We ran HISS on a self-trapped-hole peroxide center with net charge +2 in amorphous Ga-Zn mixed oxide ([Ga]:[Zn] = 1:1) (residing within a few Å of an O atom with states at the top of the valence band, original first shell: 1 Ga at 1.81 Å, 2 Zn at 1.88 and 1.96 Å) (remark: a learned potential made the glass; not checked against measurements, and a related check on crystals missed; one site in one model; includes a lasting rearrangement of the glass) and found that its trap depth E_c − E_t (+2/0) is 2.76 eV and its trap level E_t − E_v (+2/0) is 1.34 eV.
We ran DFT (r2SCAN) on an In atom (bonded to 6 O at 2.12 to 2.30 Å) in amorphous oxide of In and Ga in the atomic ratio 3:1 (quenched structure 4, no defects) (remark: such values missed their lab check, which had only other elements; a learned potential made the glass) and found that its ¹¹⁵In NQCC (C_Q) is 157 MHz and its electric field gradient asymmetry parameter is 0.72.
When an O atom (neighbours Ga at 1.93 Å (which has 4 O), Ga at 1.96 Å (4 O), Zn at 2.14 Å (4 O), In at 2.41 Å (5 O); 3.15 Å from the defect) at an O vacancy holding two H (charge 0; as two H on metals; the missing O was bonded to 2 In and 2 Zn; nearest metals Zn at 2.1 Å, In at 2.2 Å, Zn at 2.6 Å, In at 3.2 Å and Ga at 3.4 Å) in a-InGaZnO4 (low density, 5.24 g/cc) is calculated with HSE06 on r²SCAN geometries (remark: such values missed their lab check; a learned potential made the glass; includes a lasting rearrangement of the glass), the ¹⁷O quadrupole coupling C_Q (eQV_zz/h) is -2.78 MHz and the electric field gradient asymmetry parameter is 0.64.
When an inhibitor layer of trimethoxy(phenyl)silane (bound by SiPh(OMe)3 → SiC9H13O3* + ½ H2) on clean (110) surface of molybdenum (1.54 nm² of surface per supercell) is calculated with r²SCAN+rVV10 (remark: this method missed its lab check on layers' densities and losses), the ΔE per molecule added, θ = 0 → 0.7 nm⁻² is -4.38 eV, the ΔE per molecule added, θ = 0.7 → 1.3 nm⁻² is -4.01 eV and the ΔE per molecule added, θ = 1.3 → 2 nm⁻² is -1.07 eV.
When anatase TiO2 with 2 In for Ti and 1 O vacancy in 16 formula units (lowest arrangement found, stress-free, space group Pm, the ideal anatase cell's axes a ≤ b, single domain at 0 K and fixed strain) is calculated with DFT (PBEsol) (remark: the same calculation in r2SCAN+rVV10 missed its lab check), the dielectric constant along a between fields of ±1 MV/cm is 67.3, the induced polarization along the a axis at E = 1 MV/cm is 5.87 μC cm⁻² and the energy stored per unit volume at 1 MV/cm in the a direction is 2.76 J/cm³.
We ran ωB97X-D3(BJ) on gaseous TiCl(OH)⁻ (doublet, anion of: chloro(hydroxo)titanium) and found that its harmonic frequency 1 of 6 (lowest to highest) is 48 cm^-1, its harmonic frequency 2 of 6 (lowest to highest) is 260 cm^-1, its harmonic frequency 3 of 6 (lowest to highest) is 287 cm^-1, its harmonic frequency 4 of 6 (lowest to highest) is 330 cm^-1, its harmonic frequency 5 of 6 (lowest to highest) is 657 cm^-1 and its harmonic frequency 6 of 6 (lowest to highest) is 4042 cm^-1.
When a C atom (in C3H8HfN; bonded to 2 H, N and C) of the adsorbed product of the step O-H* + (O)2Hf(NEtMe)2* → (O)3Hf(NEtMe)* + HNEtMe (earlier: Hf(NEtMe)4 binds at O-H and loses NEtMe as HNEtMe, then the grafted group loses NEtMe as HNEtMe to another O-H) on amorphous SiO2 with 4.1 OH per nm² (coverage 0.69 per nm²) is calculated with r²SCAN+rVV10 (remark: one small patch, and a learned potential made the glass; the surface is metastable, as it has a lower form; the product may have lower forms), the r(C-H) is 1.10 angstrom, the r(C-N) is 1.46 angstrom, the bond distance R(C–C) is 1.52 angstrom and the z − z(top heavy atom of the adsorbate-free surface) is 2.8 angstrom.
When Si on Zr's site next to Ti on Zr's site in monoclinic ZrO2 [P21/c] (charge 0, C1 symmetry, local vibrational mode: the 2nd highest of 3, mainly a stretch of O-Si) is calculated with PBEsol at r²SCAN's lattice (remark: its lab check passed, but had no case like this; the structure may be metastable in r2SCAN), the vibrational frequency in the harmonic approximation is 847 cm^-1.
We ran DFT (LDA) on wurtzite Al0.67Sc0.33N alloyed with B at 8.33% of the cation sites (stress-free, Al28Sc16B4N48 SQS supercell, one configuration, monodomain) (remark: not checked against measurements) and found that its e33 is 2.56 C/m2, its e31 is -0.91 C/m2, its e15 is -0.26 C/m2 and its effective thin-film piezoelectric coefficient e31,f is -2.80 C/m2.
When YGe3 [Cmcm] (r²SCAN geometry, c < a < b setting) is calculated with LAK + Boltzmann transport with a constant mean free path (remark: the same calculation in r2SCAN missed its lab check; so anisotropic that a polycrystal's value can lie far from the mean), the apparent carrier density 1/(e·abs(⟨R_H⟩)) at 295 K is 14.7 ×10²² cm⁻³ and the Hall mobility at 295 K divided by the mean free path in nm is 0.261 cm2/V·s.
When amorphous Ti37Al27C36 with one added Ta atom (largest-void insertion with ionic relaxation, mean of the per-site values) is calculated with DFT (r2SCAN) (remark: this method missed its lab check; a learned potential made the glass; single hops understate the barrier to diffusion), the single-hop diffusion barrier, easiest hop is 1.73 eV and the transition-state solution energy for the easiest hop, relative to bulk tantalum is 1.72 eV.
We ran DFT (PBEsol) on Cl substituting for Al in an off-center position in LuAl2 [Fd-3m] (remark: not checked against measurements) and found that its formation energy above that of the most favorable Cl site, at the Al-rich extreme where the formation energy of a native defect falls to zero is 1.50 eV, its formation energy above that of the most favorable Cl site, at the Lu-rich extreme where the formation energy of a native defect falls to zero is 0.00 eV and its formation energy relative to the most stable Cl site, at the midpoint of the chemical potential range is 0.00 eV.
We ran RPBE on r²SCAN geometries on a PKA on the Si sublattice of Si3N4 (structure: β-Si3N4, coordination: 4 N, cell: 182 atoms, temperature: 0 K, knock-on direction: [-0.23 -0.31 0.54 1], angle from direction to a bonded neighbor: 41°, impact parameter: 0.8 Å to N 3.8 Å ahead, recoil energy: 56.3 eV, one trajectory) (remark: not checked against measurements; run without spin, though a magnetic state lies lower) and found that its total formation energy of the relaxed residual defects is 13.87 eV.
When a substrate-free layer, 2.96 nm thick, parallel to the (110) plane of Al [Fm-3m] (21 atomic layers thick, [001] transport direction, T = 300 K) is calculated with DFT (r2SCAN) (remark: not checked against measurements), the Sharvin conductance per unit width is 46.5 G₀/nm, the specific ballistic conductance G_b/A is 1.22 ×10¹⁵ S/m², the ballistic conductance per unit area relative to bulk is 0.824 and the σ/σ_bulk (same constant τ) is 0.689.
We ran DFT (r2SCAN) on interstitial C in diamond cubic Si [Fd-3m] (charge +1, C2v symmetry) and found that its C–Si bond length (shortest at the defect, 64-site supercell) is 1.766 angstrom and its total spin magnetic moment is 1 μB.
We ran PBEsol + Boltzmann transport with a constant mean free path on Pt5SiSb [P4/mmm] (DFT-r2SCAN optimised crystal structure) (remark: not checked against measurements) and found that its transverse orbital magnetoresistance Δρ/ρ at Bλ = 100 T nm (averaged over three axes) is 1.2 %, its transverse orbital magnetoresistance Δρ/ρ at Bλ = 1000 T nm (averaged over three axes) is 34 %, its orbital LMR at B × MFP = 100 T nm (mean of three axes) is 0.47 % and its orbital LMR at B × MFP = 1000 T nm (mean of three axes) is 13 %.
When Mo-site Hf in free-standing 2H-MoS2 single layer is calculated with rev-vdW-DF2, the preferred charge state when the Fermi level lies at the middle of the band gap is -1 e.
We ran scalar-relativistic PBE0 on an isolated pair of neutral Tc and Os atoms (lowest electronic state found, head-on collision, by centre-of-mass energy) (remark: not checked against measurements) and found that its minimum approach distance at an energy of 300 eV is 0.948 angstrom, its minimum approach distance at an energy of 1000 eV is 0.721 angstrom and its minimum approach distance at an energy of 3000 eV is 0.530 angstrom.
We ran PBEsol on rescaled r²SCAN geometries on Cl trapped at a vacancy in W [Im-3m] (vacancies in equilibrium, under 1 bar each of HCl and H2, if no compound forms) (remark: not checked against measurements) and found that its common logarithm of the equilibrium Cl-to-host atom ratio in solid solution at 100 °C is -68.3, its common logarithm of the equilibrium Cl-to-host atom ratio in solid solution at 400 °C is -39.6 and its common logarithm of the equilibrium Cl-to-host atom ratio in solid solution at 800 °C is -26.2.
We ran RPBE//r²SCAN+rVV10 on the ligand transfer F* + HCl → Cl* + HF, which hands Cl to a top Mg atom (originally bonded to 5 F) on MgF2 (110) surface (periodic surface cell, 1.58 nm² in area) (remark: r2SCAN+rVV10 missed its lab check on barriers; no saddle was found; the ligand ends on another atom) and found that its barrier height measured from the adsorbed state is 0.85 eV.
When the reaction P-O + HF → P-F + H-O of one molecule with one P-O bond in PSG with a cation fraction P/(P + Si) of 1/9 (model Si32P4O74) (single representative site, bond length 1.56 Å, bond angle 143° at the leaving O, nearest neighbors 4 O for the attacked P and 1 P and 1 Si for the leaving O) is calculated with r²SCAN+rVV10 (remark: this method missed its lab check on reaction energies; the glass is a bond-switching model), the ΔG_r (T = 25 °C, p_i = 1 bar for every gas) is 0.30 eV, the ΔG_r (T = 400 °C, p_i = 1 bar for every gas) is 0.88 eV and the ΔG_r (T = 900 °C, p_i = 1 bar for every gas) is 1.62 eV.
When the transition state in the aqueous cleavage of the Ge-Ge bond of GeH2(GeH3)-GeH3 (a cluster model of germanium) by water (helped by HF) (3 further explicit waters, etchant at 1 mol/L, direct path with no adduct; at this point: Ge-O forms, Ge-Ge breaks and H transfer) is calculated with B3LYP-D4/C-PCM, the Ge–Ge(leaving group) distance is 3.524 angstrom, the absolute value of the imaginary frequency is 44 cm^-1, the bond-forming Ge–O distance is 1.951 angstrom and the ∠(incoming group···central atom–leaving group) is 177 deg.
When an O atom (neighbours In at 2.12 Å (which has 5 O), In at 2.15 Å (5 O), In at 2.15 Å (4 O), In at 2.52 Å (6 O); 2.73 Å from the defect) at an O vacancy (charge +1; the missing O was bonded to 3 In; nearest metals In at 1.9 Å, In at 2.0 Å, In at 2.9 Å, In at 3.6 Å and In at 3.7 Å) in In2O3 (amorphous) is calculated with DFT (r2SCAN) (remark: not checked against measurements; a learned potential made the glass; it may ionize in a larger cell; this form is never the stable one in HSE06), the ¹⁷O isotropic hfcc is -59.8 MHz, the smallest-magnitude principal value of the ¹⁷O hyperfine tensor is -52.1 MHz, the ¹⁷O hyperfine coupling A_yy (intermediate-magnitude principal value) is -52.3 MHz and the largest-magnitude principal value of the ¹⁷O hyperfine tensor is -74.9 MHz.
We ran rev-vdW-DF2 on solid In(iPr-guan)(NMe2)2 (molecular crystal, space group P21/c, 4 formula units per primitive cell, hypothetical packing copied from the Ga analogue) (remark: the real compound may be bridged, and far less volatile) and found that its ρ_calc is 1.372 g/cm^3 and its lattice parameter along the unique axis is 13.857 angstrom.
We ran RPBE ΔSCF on r²SCAN+rVV10 geometries on an N atom (bonded to 2 C and Si) of intact adsorbed SiH(NMe2)3 on clean Si-Co-Si trilayer-terminated CoSi2(111) (θ = 0.91 nm⁻²) (remark: its lab check passed, but had no case like this; at best metastable, as a reacted form is lower; the hole is probably overscreened in this small cell; a charge-transfer final state, so the main line may lie higher) and found that its N 1s core-level binding energy relative to E_F (calibrated against one experimental peak) is 400.09 eV.
When the reaction Mo(MeCp)(CO)2(NO) → Mo(MeCp)(CO)2* + NO* (Mo(MeCp)(CO)2(NO) = dicarbonyl(methylcyclopentadienyl)(nitrosyl)molybdenum) on TiN (100), bare (at a gas pressure of 10 Pa, in a 1.16 nm² simulation cell) is calculated with transition-state theory on rev-vdW-DF2//r²SCAN+rVV10 (remark: this method missed its lab check on sticking probabilities; a structure isn't fully relaxed; the product can fall back, so it assumes a further step that takes 1 s; with estimated vibrations), the common logarithm of the net per-site reaction rate in s⁻¹ at 150 °C, competition from other reactions ignored is -12.1, the common logarithm of the net per-site reaction rate in s⁻¹ at 250 °C, competition from other reactions ignored is -9.7, the common logarithm of the net per-site reaction rate in s⁻¹ at 350 °C, competition from other reactions ignored is -8.1 and the common logarithm of the net per-site reaction rate in s⁻¹ at 450 °C, competition from other reactions ignored is -7.9.
When ZnH(NiPr2)⁻(g) → ZnH⁻(g) + NiPr2(g) is calculated with ωB97M-V//ωB97X-D3(BJ) (remark: not checked against measurements; the ion is at best metastable), the energy change on dissociation at 0 K is 1.89 eV.
We ran RPBE//rev-vdW-DF2 on cyclo[CH2CH2CHCHCH2CHCHCH]* → cyclo[CCH2CH2CHCHCH2CHCH]* + H* on Rh(211) and found that its activation energy (E_a) relative to the adsorbed reactant state is 0.47 eV.
When TiO2 in the rutile structure with La on 2 of the Ti sites and 1 O site left vacant in 8 formula units ((110) film with in-plane lattice fixed to SnO2, most favorable arrangement found, P1 symmetry, a ≤ b in the ideal rutile frame) is calculated with r²SCAN+rVV10 (remark: not checked against measurements; the rutile cell is probably only metastable; the rutile cell is partly reconstructed; functionals disagree on how polar it is; for one orientation of the dopants; undoped rutile TiO2 comes out much too soft; includes local shifts around the defects), the average Ti polar off-centering along a is 0.012 angstrom, the mean Ti polar displacement ⟨u_b⟩ is 0.005 angstrom, the mean Ti polar displacement along the c axis is 0.050 angstrom and the polarization P from ionic displacements and formal charges is 8.9 μC cm⁻².
We ran B2GP-PLYP-D3(BJ)//ωB97X-D3(BJ) on the gas-phase dissociation InHEt → InH + C2H5 (remark: not checked against measurements) and found that its D_0 is 0.87 eV.
When an O atom (bonded to 4 Zn; 3.90 Å from the defect) at interstitial H (charge +1; as a hydroxyl; nearest metals Zn at 2.3 Å, Zn at 2.4 Å, Zn at 2.5 Å, Zn at 2.6 Å and In at 2.7 Å) in amorphous multicomponent oxide with In, Ga and Zn cations in a mole ratio of 1:1:4 is calculated with DFT (r2SCAN) (remark: such values missed their lab check; a learned potential made the glass), the ¹⁷O quadrupole coupling C_Q (eQV_zz/h) is 1.15 MHz and the electric field gradient asymmetry parameter is 0.56.
When the gas-phase dissociative electron attachment e⁻ + TiCpMe2 → TiCpMe⁻ + CH3 is calculated with ωB97M-V//ωB97X-D3(BJ) (remark: not checked against measurements; a ground state's spin is unsure), the 0 K thermochemical threshold energy is 2.35 eV.